First-principles data

With ωB97M(2)//PBE0-D3(BJ), we obtain for the gas-phase reaction TaCl5 + HF → TaFCl4 + HCl (remark: not checked against measurements; the reactants first form a complex; the barrier from the reactants' complex may be much higher) a single-step enthalpy of the transition state relative to separated reactants at 298 K of -2.9 kJ mol⁻¹. Calculations on the reaction CH3NH2* → CH3NH* + H* on Si-terminated NiSi2(111) with harmonic transition-state theory on RPBE//rev-vdW-DF2 yield a log10(k1/s⁻¹), forward step, T = 200 °C of 3.9, a log10(k1/s⁻¹), forward step, T = 300 °C of 5.4, a log10(k1/s⁻¹), forward step, T = 400 °C of 6.5, a log10 of the reverse rate constant in s⁻¹ at 300 °C, per site at unit coverages of 2.2 and a common logarithm of the reaction probability per molecule striking the surface from the gas at 300 °C of -7.5. With r²SCAN, we obtain for an In atom (with a share of the trapped electrons; neighbours O at 2.10, 2.12, 2.15 and 2.28 Å; nearest metal In at 2.87 Å; 1.85 Å from the defect) at an O vacancy (charge 0; the missing O was bonded to 3 In; nearest metals In at 1.5 Å, In at 1.9 Å, In at 2.6 Å, In at 3.0 Å and In at 3.5 Å) in amorphous In-Ga-Zn-O (In:Ga:Zn = 10:1:1) (remark: a learned potential made the glass) a ns(defect) − ns(no defect) within the same atom's sphere of 0.06. With transition-state theory on r2SCAN+rVV10, we obtain for tetrakis(dimethylamido)hafnium adsorbed on a full inhibitor layer of acetylacetone (enol) (bound by Hacac + NH2* → C5H7O2* + NH3; 3.4 per nm²), less one molecule per cell, on amorphous Si3N4 with 4.3 NH2 and 4.3 NH per nm² (1.16 nm² cell) (remark: not checked against measurements; one patch of a glass that a learned potential made; the slab has a lower form; with estimated vibrations) a log10 k_des (k_des in s⁻¹) for desorption of the intact molecule at 150 °C of 11.4. With harmonic transition-state theory on RPBE//rev-vdW-DF2, we obtain for the reaction N2* → 2 N* on Si-terminated tetragonal MoSi2(112) precovered with 9.7 N per nm² (1.24 nm² cell) (remark: the surface itself rearranges; the layer rearranges into a lower form than its reference; the layer has a lower arrangement that the search missed; may include a further rebuilding of the surface) a log10 of the reverse rate constant in s⁻¹ at 300 °C, per site at unit coverages of -2.9. Calculations on a free pair of neutral arsenic and silver atoms (ΔE = E_pair − ΣE_atom, lowest electronic state identified) with scalar-relativistic LDA (remark: not checked against measurements) yield a potential energy of interaction with the atoms 0.3 Å apart of 9508.5 eV, a potential energy of interaction with the atoms 0.4 Å apart of 4474.5 eV, a potential energy of interaction with the atoms 0.45 Å apart of 3198.0 eV, a potential energy of interaction with the atoms 0.5 Å apart of 2271.7 eV, a potential energy of interaction with the atoms 0.6 Å apart of 1227.6 eV and a potential energy of interaction with the atoms 0.7 Å apart of 722.1 eV. Calculations on the reaction AlCl₃* + NiCl₂* → AlCl₄* + NiCl* on the Al/Ni-terminated NiAl(110) surface with optB88-vdW//rev-vdW-DF2 (remark: this method puts whole depositions too far uphill) yield a ΔrE for separately adsorbed species of 0.44 eV. With CCSD(T)//ωB97X-D3(BJ), we obtain for the P⁻ + SiH₃ channel in DEA to P(SiH₃) in the gas phase (remark: not checked against measurements) a thermochemical reaction threshold ΔE(0 K) of 1.86 eV. Calculations on wurtzite GaN co-doped with Mg (8.33% of cation sites) and Hf (8.33% of cation sites) (zero external stress, single Ga₄₀Mg₄Hf₄N₄₈ SQS cell, lowest-lying free (unconstrained) switching path found, 48-f.u. cell) with LDA (remark: not checked against measurements) yield a polarization reversal barrier of 102.5 meV per formula unit. Calculations on the reaction Mo(acac)2* + O* → Mo(CH3C(O)CC(CH3)O)(acac)* + OH* on Mo(110) (acac: acetylacetonate) with rev-vdW-DF2 (remark: this method missed its lab check; the barrier may be too low, as DFT didn't follow the whole path) yield a reaction barrier referenced to the separately adsorbed reactants of 1.66 eV. Calculations on α′-Ag₃In with GGA-PBEsol (remark: not checked against measurements) yield a SF, summed over both spins of 34.0 Å⁻², a ⟨vF⟩ of 13.2 ×10⁵ m/s and a Fermi-level DOS per atom of 0.292 states/(eV atom). With ωB97X-D3(BJ), we obtain for gaseous MoBr(CO)4 (name: bromotetracarbonylmolybdenum) a ZPE correction of 0.908 eV. With HSE06 + Boltzmann transport with a constant mean free path, we obtain for Ni2B (I4/mcm) (r2SCAN structure) (remark: not checked against measurements) an orbital contribution to the transverse MR ratio (3-axis avg., B·λ = 100 T·nm) of 0.59 %, an orbital contribution to the transverse MR ratio (3-axis avg., B·λ = 1000 T·nm) of 21 %, a longitudinal orbital magnetoresistance Δρ/ρ at Bℓ = 100 T nm, averaged over three axes of 0.24 % and a longitudinal orbital magnetoresistance Δρ/ρ at Bℓ = 1000 T nm, averaged over three axes of 9.2 %. With scalar-relativistic CCSD(T), we obtain for a free pair of neutral potassium and xenon atoms (ΔE = E_pair − ΣE_atom, lowest electronic state identified) (remark: not checked against measurements) a potential energy of interaction with the atoms 0.4 Å apart of 3272.7 eV, a potential energy of interaction with the atoms 0.45 Å apart of 2391.3 eV, a potential energy of interaction with the atoms 0.5 Å apart of 1798.6 eV, a potential energy of interaction with the atoms 0.6 Å apart of 1040.8 eV, a potential energy of interaction with the atoms 0.7 Å apart of 631.8 eV and a potential energy of interaction with the atoms 0.8 Å apart of 411.8 eV. With rev-vdW-DF2, we obtain for the CH₃C(CH₂)CH₃* ⟶ CH₃C(CH₂)CH₂* + H* dissociation on the mixed Ru/Si-terminated (110) facet of RuSi (CsCl type) (remark: not checked against measurements) a ΔrE for separately adsorbed species of 0.13 eV. Calculations on a C atom (bonded to 2 O and C) of intact adsorbed acetic acid on clean MgO(100) (adsorbed at a surface density of 0.71 × 10¹⁴ per cm²) with r2SCAN+rVV10 (remark: at best metastable, as a reacted form is lower) yield a shortest C–O bond length of 1.21 Å, a maximum bond distance r_max(C–O) of 1.34 Å, a bond length d(C-C) of 1.49 Å and a height above the topmost non-hydrogen atom of the adsorbate-free surface of 3.2 Å. With ωB97X-D3(BJ), we obtain for gaseous Nb(O)H3⁻ (doublet, anion of: trihydridooxoniobium) a ZPE correction of 0.496 eV, a lowest harmonic vibrational frequency of 190 cm^-1 and a highest harmonic frequency of 1648 cm^-1. Calculations on hafnium on the tin site in rutile tin dioxide (neutral charge state) with GGA-PBEsol yield a nearest-neighbor Hf–O distance (4 O atoms) of 2.07 Å, a k_stretch(Hf–O) for the 4 nearest O atoms of 6.3 eV/Å², a Hf–O distance (5th to 6th nearest O atoms) of 2.07 Å and a bond-stretching force constant k between Hf and its 5th through 6th closest O atoms of 5.7 eV/Å². With r²SCAN, we obtain for Ta on Nb's site in Nb (Im-3m) a point-defect relaxation volume from a 216-site supercell calculation of 0.0 Å3, a nearest defect atom–Nb distance of 2.87 Å and a QTAIM charge of the Ta defect atom of -0.20 e. Calculations on RuO4 adsorbed on a full inhibitor layer of pivalic acid (bound by tBuCOOH → C5H9O2* + ½ H2; 3.9 per nm²), less one molecule per cell, on clean TiN(100) (1.78 nm² surface unit cell) with optB88-vdW//r2SCAN+rVV10 (remark: not checked against measurements; its electronic state is in doubt) yield an E_ads of the molecule (negative = bound) of -3.98 eV. Calculations on an O atom (bonded to 1 In and 2 Ga; to 2 In and 1 Ga without the defect; 1.48 Å from the defect) at an O vacancy (charge +2; the missing O was bonded to 1 In and 2 Ga; nearest metals Ga at 2.0 Å, In at 2.4 Å, Ga at 2.6 Å, Zn at 2.6 Å and In at 3.2 Å) in amorphous In-Ga-Zn-O (In:Ga:Zn = 1:2:1) with HSE06 on r2SCAN geometries (remark: such values missed their lab check; a learned potential made the glass; includes a lasting rearrangement of the glass) yield a C_Q(¹⁷O) of 5.58 MHz. With optB88-vdW//r2SCAN+rVV10, we obtain for the reaction [C4H10O3Si]H* + HfCl4 → [C4H10O3Si]HfCl3* + HCl at a full inhibitor layer of butyltrihydroxysilane (bound by Si(nBu)(OH)3 → SiC4H11O3* + ½ H2; 5.4 per nm²), less one molecule per cell, on bare W(110) (1.48 nm² cell) (remark: not checked against measurements; from a constrained structure, not a true saddle; the reference layer relaxed to a lower form) a saddle-point energy relative to the isolated reactants of 0.18 eV and an activation energy Ea referenced to the adsorbed state of 0.72 eV. With r²SCAN, we obtain for amorphous indium gallium oxide (3:1 In:Ga) with one O replaced by N (3-fold O site, pre-defect bonds to In of 2.14/2.19/2.28 Å) (remark: a learned potential made the glass; not checked against measurements, and a related check on crystals missed; a single hole may be bound too weakly; one site in one model) a (+/0) charge transition level below the CBM of 0.18 eV, a (0/−) charge transition level below the CBM of 0.27 eV, a (+/0) charge transition level above the VBM of 1.20 eV and a (0/−) charge transition level above the VBM of 1.12 eV. With r²SCAN, we obtain for interstitial H in amorphous In-Ga-Zn-O with an In:Ga:Zn atomic ratio of 1:3:6 (sample #4 (154 atoms), Fermi level at the CBM, relative to ½H₂) (remark: a learned potential made the glass; the activation energy is too high, to judge by measurements) a ΔEf(min) + ΔEm(long-range) for charge state +1 of 0.19 eV.